GaAl2CrS6 in C2/c was studied in r²SCAN, where its gravimetric heat capacity at constant volume (298 K) equals 0.585 J/g·K.
Within r²SCAN, hafnium zirconate in P2_1, no. 4 is found to have a gravimetric heat capacity at constant volume (298 K) of 0.338 J/g·K.
MgHg2CdSe4 in I-42m, no. 121 was studied in r2SCAN+rVV10, where its gravimetric heat capacity at constant volume (298 K) equals 0.224 J/g·K.
Within r2SCAN+rVV10, Rb3TaS4 in Pnma, no. 62 is found to have a gravimetric heat capacity at constant volume (298 K) of 0.329 J/g·K.
Hf2ZrPd4Sb4 in I-42m was studied in r²SCAN, where its gravimetric heat capacity at constant volume (298 K) equals 0.193 J/g·K.
Within r²SCAN, In4GeS4 in Pa-3, no. 205 is found to have a gravimetric heat capacity at constant volume (298 K) of 0.315 J/g·K.
Sc2Ti2O7 in C2/m, no. 12 was studied in r²SCAN, where its gravimetric heat capacity at constant volume (298 K) equals 0.682 J/g·K.
Ni2Co(PO4)2 in P2_1, no. 4 was studied in r2SCAN+U, where its gravimetric heat capacity at constant volume (298 K) equals 0.594 J/g·K.
barium monouranate in Pbcm, no. 57 was studied in r²SCAN, where its gravimetric heat capacity at constant volume (298 K) equals 0.283 J/g·K.
cupric selenate in C2/c, no. 15 was studied in r²SCAN, where its gravimetric heat capacity at constant volume (298 K) equals 0.525 J/g·K.
Dy3GaO6 in Cmc2_1, no. 36 was studied in r²SCAN, where its gravimetric heat capacity at constant volume (298 K) equals 0.302 J/g·K.
Within r²SCAN, CuMoO3F2 in P21/m is found to have a gravimetric heat capacity at constant volume (298 K) of 0.550 J/g·K.
Within r2SCAN+rVV10, CsBeCrSe3 in Cmcm, no. 63 is found to have a gravimetric heat capacity at constant volume (298 K) of 0.316 J/g·K.
Within r²SCAN, Gd5As2O10I in C2/m, no. 12 is found to have a gravimetric heat capacity at constant volume (298 K) of 0.303 J/g·K.
ScGaO3 in P63cm was studied in r²SCAN, where its gravimetric heat capacity at constant volume (298 K) equals 0.573 J/g·K.
Within r²SCAN, BaB4O7 in Pnma is found to have a gravimetric heat capacity at constant volume (298 K) of 0.537 J/g·K.
Pr3Si2S8I in C2/c, no. 15 was studied in r²SCAN, where its gravimetric heat capacity at constant volume (298 K) equals 0.357 J/g·K.
Within r²SCAN, MgZr2O5 in Cmcm is found to have a gravimetric heat capacity at constant volume (298 K) of 0.529 J/g·K.
CaAgF3 in Pnma, no. 62 was studied in r²SCAN, where its gravimetric heat capacity at constant volume (298 K) equals 0.551 J/g·K.
ammonium lithium monofluorophosphate in P2_1/c, no. 14 was studied in r2SCAN+rVV10, where its gravimetric heat capacity at constant volume (298 K) equals 1.13 J/g·K.
Within r2SCAN+U+rVV10, MnMo2O8 in P-1, no. 2 is found to have a gravimetric heat capacity at constant volume (298 K) of 0.516 J/g·K.
KAs4O6(N3) in P6/mmm, no. 191 was studied in r²SCAN, where its gravimetric heat capacity at constant volume (298 K) equals 0.544 J/g·K.
Within r²SCAN, KSr(BH4)3 in Pna21 is found to have a gravimetric heat capacity at constant volume (298 K) of 1.11 J/g·K.
Within r2SCAN+rVV10, RbCaBr3 in Pnma is found to have a gravimetric heat capacity at constant volume (298 K) of 0.333 J/g·K.